Calculated properties

Ga2GeO5 [C2/m] by HSEsol => formation enthalpy -1.94 eV atom⁻¹
Na3Cu2AuO6 [C2/m] by r2SCAN+U => net magnetization 0.00 μB/atom